First-principles data

harmonic transition-state theory on optB88-vdW//rev-vdW-DF2 predicts that the F-transfer step from adsorbed SiHF to the Ir(100) surface, SiHF* → SiH* + F* (remark: the same calculation in rev-vdW-DF2 missed its lab check on barriers) has a log10(k$_1$/s⁻¹), forward step, T = 200 °C of -2.1, a log10(k$_1$/s⁻¹), forward step, T = 300 °C of 0.4, a log10(k$_1$/s⁻¹), forward step, T = 400 °C of 2.2 and a lg(k$_{rev}$/s⁻¹) at 300 °C, site-normalised, unit coverages of 3.3.
B3LYP-D4/C-PCM gives the aqueous cleavage of the Hf-N bond of Hf(NH2)3-NHHf(NH2)3 (a cluster model of a nitrogen-rich nitride of Hf) by HF2⁻ (3 further explicit waters, etchant at 1 mol/L, a path on which the metal first binds the new group) (remark: this method missed its lab check; the metal has fewer neighbors than in many solids, so may react far more easily than its film; the metal may hold too few waters; ωB97M-V's barriers on metals are below measured ones; forms with a further bridge, which can be much lower, were left out) a Gibbs free energy at 25 °C of the upper point relative to the lower point (points taken from the ωB97M-V barrier) of 41.5 kJ mol⁻¹.
HISS gives the In$_{\mathrm{Si}}$–Sn$_{\mathrm{Si}}$ center in Si-I (spin magnetic moments of 1 and 0 μB in charge states 0 and -1, respectively) (remark: the pair isn't bound at some charges; such values missed their lab check) a vertical emission energy for radiative electron capture at charge state 0 of 0.75 eV, an E$_{opt}$ (vertical), electron photoionization to the conduction band from charge -1 of 1.09 eV, a classical (Franck-Condon) emission energy for radiative hole capture at charge -1 of 0.33 eV and a vertical photoionisation energy for hole release from charge state 0 of 0.67 eV.
r2SCAN on r2SCAN+rVV10 geometries gives a Cu atom (in C5H7CuO2; bonded to 2 O, and to 3 Rh of the surface) of the adsorbed product of the step Cu(acac)2 → Cu(acac)* + acac* on clean (111) surface of rhodium (surface coverage 1.01 nm⁻²) (remark: the product may have lower forms) a Cu Bader charge (ground state) of 0.58 e, a Bader charge on core-ionised Cu, counting the hole's positive charge of 1.00 e and a change in adsorbate Bader electron population from the ground state to the core-hole state (overestimates electron transfer) of 0.70.
RPBE//rev-vdW-DF2 predicts that the reaction Cu(dmap)2* → Cu(dmap)* + dmap* on Al-terminated θ-CuAl2(001) precovered with 10.9 O per nm² (1.83 nm² cell, dmap: 1-dimethylamino-2-propoxide) (remark: this method puts whole depositions too far uphill; the surface itself rearranges; the layer rearranges into a higher form than its reference, and a lower one may exist; an adsorbed state may be short-lived; it may split as it lands; the layer rearranges into a lower form than its reference; the layer has a lower arrangement that the search missed) has a reaction energy for separately adsorbed reactants and products of -2.21 eV.
r2SCAN-D4/SMD//B3LYP-D4 with 12 explicit outer waters gives the equilibrium [As(HPO$_4$)(OH)$_4$]⁻ ⇌ [AsO$_2$(HPO$_4$)(OH)]²⁻ + H$_2$O + H⁺ in aqueous solution (ligand, in any protonation state: phosphate) (remark: the same calculation in ωB97M-V/SMD missed its lab check; the method's mean absolute error on like measurements is 2.6 log units) a negative base-10 logarithm of the acid dissociation constant at 25 °C of -2.2.
optB88-vdW//rev-vdW-DF2 gives RuH* → Ru* + H* on the Al,Ru-terminated (110) face of RuAl (remark: the same calculation in rev-vdW-DF2 missed its lab check) a forward barrier E$_a$,fwd, referenced to the adsorbed reactant of 0.02 eV.
transition-state theory on HSE06-D3(BJ)//r2SCAN+rVV10 predicts that the reaction CH3(g) + H* → CH4(g) (abstraction by a radical) at a surface N atom on H-covered InN(000-1) (H on three top atoms in four, 1.30 nm² cell) (remark: r2SCAN+rVV10 missed its lab check on barriers) has a log10(rate/s⁻¹) per free site from the gas at 1 Torr, 400 °C of 2.1, a log10(rate/s⁻¹) per free site from the gas at 1 Torr, 550 °C of 2.5, a log10(rate/s⁻¹) per free site from the gas at 1 Torr, 700 °C of 2.8 and a log10 of the rate constant in s⁻¹ from the adsorbed state at 400 °C of 8.9.
HISS predicts that Ti$_{\mathrm{La}}$ in hexagonal La$_2$O$_3$ (spin magnetic moments of 1 and 0 μB in charge states +2 and +1, respectively) (remark: the host also self-traps holes; such values missed their lab check) has a vertical photoionisation energy for hole release from charge state +2 of 2.36 eV.
HSE06 predicts that the C$_{\mathrm{O}}$–C$_{\mathrm{O}}$ center in Hf1 O2 (Pca2$_1$, orthorhombic) (charge -1, spin 1/2, on the O site with 4 Hf at a mean 2.18 Å and the O site with 4 Hf at a mean 2.18 Å, about C1 symmetry, nucleus: O with 4 Hf at 2.12 to 2.22 Å, 2.83 Å from the atom with the most spin) (remark: the electron may be partly the host's own) has a p-orbital spin population in the atom's PAW sphere of 0.006 electrons.
transition-state theory with Eckart tunneling on CCSD(T)//ωB97X-D3(BJ) gives the gas-phase protolysis TiCpCl3 + HCl → TiCl4 + CpH (remark: the same calculation in ωB97M-V missed its lab check on rates; its basis overbinds saddles with such heavy atoms, so the barrier is probably too low) a log10 of the bimolecular rate constant in cm³/(molecule·s) at 100 °C (high-pressure limit) of -36.1, a log10 of the bimolecular rate constant in cm³/(molecule·s) at 200 °C (high-pressure limit) of -31.4, a log10 of the bimolecular rate constant in cm³/(molecule·s) at 300 °C (high-pressure limit) of -28.3 and a log10 of the bimolecular rate constant in cm³/(molecule·s) at 400 °C (high-pressure limit) of -26.1.
r²SCAN gives an O atom (bonded to 1 In, 1 Ga and 1 Zn; 3.68 Å from the defect) at interstitial H (charge +1; as a hydroxyl; nearest metals Ga at 2.5 Å, In at 2.7 Å, In at 2.9 Å, Zn at 3.1 Å and Ga at 3.1 Å) in amorphous In-Ga-Zn oxide (In:Ga:Zn = 2:3:1) (remark: such values missed their lab check; a learned potential made the glass) a C_Q (e²qQ/h) of ¹⁷O of 4.81 MHz and an EFG asymmetry parameter η of 0.44.
r²SCAN gives an additional atom of platinum in Rh1 Si1 (Pnma, orthorhombic) (on a Rh site, having kicked out the Rh atom) a q$_{Bader}$(Pt) of -0.91 e, a μ(Pt) of 0 μB, a trace of the relaxation volume tensor of 22.0 Å^3, a d$_{min}$(Pt-Si) of 2.41 Å and a d$_{min}$(Pt-Rh) of 2.77 Å.
rev-vdW-DF2 gives a single Mn adatom on the bare wurtzite ZnO(10$\bar{1}$0) surface (remark: the same calculation in r2SCAN+rVV10 missed its lab check on barriers; the adatom is metastable, as it's lower once it enters or rearranges the surface) an E$_a$ for hopping along the fast-diffusion direction of 0.263 eV and a second-lowest directional hopping barrier for surface diffusion of 1.565 eV.
DD-PBE0 on HSE06 geometries gives W$_{\mathrm{Si}}$ in zincblende SiGe (an ordered alloy, charge 0, spin 1, about Td symmetry, nucleus: W with 4 Ge at 2.48 to 2.49 Å, part of the defect and with the most spin) (remark: transition-metal guests' couplings missed their lab check; much of the isotropic part may be the PAW potential's error; the PAW potential made test molecules' isotropic parts too large; the orbital term is left out, and may be large; the isotropic part lacks core polarization) an isotropic component of the ¹⁸³W hyperfine interaction of -47.4 MHz.
RPBE//r2SCAN+rVV10 gives the reaction H(surface) + 1/2 Br2(g) → Br(surface) + 1/2 H2(g) on 4H-SiC(0001) with a full H monolayer on the surface Si atoms, after 12.2 nm⁻² of the H have been replaced by Br (0.98 nm² supercell) (remark: r2SCAN+rVV10 missed its lab check on metals; a rebuilt layer, which a real surface needn't reach; on the hexagonally stacked one of this polytype's two terraces) a ΔE$_r$ averaged over coverage from 0 to this value of 0.20 eV.
RPBE ΔSCF on r2SCAN+rVV10 geometries predicts that an N atom (bonded to 2 C and Si, and to Ta of the surface; one of 2 alike) of intact adsorbed SiH(NMe2)3 on distorted, bare (100) slab of cubic TaN (surface coverage 0.65 nm⁻²) (remark: its lab check passed, but had no case like this; the thin slab distorts; the surface is metastable, as it has a lower form; the slab is probably too thin, so it may be 0.4 eV off; the hole is probably overscreened in this small cell) has a N 1s binding energy (referenced to the Fermi level, calibrated to one measured line) of 399.51 eV and a ΔBE(N 1s) vs. the substrate peak of 1.06 eV.
RPBE predicts that a single Na adatom on Zn(0001) (remark: the same calculation in r2SCAN+rVV10 missed its lab check on barriers; a barrier under about 0.01 eV isn't resolved) has an E$_a$ for hopping along the fast-diffusion direction of 0.000 eV.
ωB97M-V//r2SCAN+rVV10 predicts that ZnEt2 adsorbed on Ge(111), with one H on each top Ge atom (molecularly adsorbed at 0.80 per nm²) (remark: not checked against measurements) has an adsorption energy, defined as E(adsorbate/surface) − E(surface) − E(free adsorbate) of -0.45 eV.
r2SCAN+rVV10 on rev-vdW-DF2 geometries predicts that an ordered monolayer of C6H6O (R-OH → RO* + ½ H2, R = phenyl) on (111) face of bare aluminum (4.84 × 10¹⁴ molecules/cm², 2 per cell) (remark: not checked against measurements; a thicker slab binds a little more weakly) has a reaction energy per molecule relative to the uncoated surface and gas-phase molecules (negative = favorable) of -1.41 eV.
rev-vdW-DF2 predicts that cleavage of hydrogen from surface-bound CH$_3$CCHCCH$_3$, with CH$_3$CCHCCH$_2$ and H both staying adsorbed, on Ni$_2$Al$_3$(10$\bar{1}$1) terminated by aluminum has a C-H bond length in the transition state (breaking bond) of 1.69 Å, a magnitude of the imaginary frequency at the transition state in the rigid-slab approximation of 741 cm^-1, a Bader charge on the adsorbate in the transition state (net) of -2.28 e and a ZPE correction to the forward barrier of -0.15 eV.
DD-r2SCAN predicts that Sc on Sn's site in rutile SnO2 (P42/mnm) (net spin 2 μB at charge +1 and 1 μB at charge 0) (remark: from an extrapolated curve; such barriers missed their lab check, and real ones can be far lower) has a classical barrier for electron capture at charge state +1 (configuration-coordinate diagram) of 0.47 eV, a Marcus-theory energy barrier to electron capture, initial charge +1 of 0.53 eV, a ΔE$_b$ for hole capture, q = 0 (classical, from potential energy curves along the configuration coordinate) of 0.02 eV and a Marcus barrier height for hole trapping at the defect with charge 0 of 0.02 eV.
PBEsol ΔSCF on r2SCAN+rVV10 geometries gives a C atom (in C6H15O3Ti; bonded to 3 H and C; one of 4 alike) of the adsorbed product of the step O-Ti(OiPr)3* + H2O → O-Ti(OH)(OiPr)2* + iPrOH (earlier: Ti(OiPr)4 binds at O-H and loses OiPr as iPrOH) on a-InGaZnO$_4$ with OH coverage of 6.9 nm⁻² (surface coverage 0.86 nm⁻²) (remark: its lab check passed, but had no case like this; one small patch, and a learned potential made the glass; the surface is metastable, as it has a lower form; the product may have lower forms) a C 1s core-level binding energy (CLBE, from the surface's pre-adsorption vacuum level, aligned to one measured peak) of 289.73 eV.
LAK on r2SCAN geometries predicts that an O atom (bonded to 3 In and 1 Ga; 3.71 Å from the defect) at interstitial H (charge -1; as a hydroxyl; nearest metals In at 2.6 Å, In at 2.6 Å, In at 3.0 Å, In at 3.0 Å and Ga at 3.2 Å) in amorphous In-Ga-O with In:Ga = 3:1 (remark: such values missed their lab check; a learned potential made the glass; it may ionize in a larger cell; metals trap two of the electrons, and in HSE06 such forms are almost never as stable as charge +1; includes a lasting rearrangement of the glass) has a C_Q (e²qQ/h) of ¹⁷O of 1.37 MHz.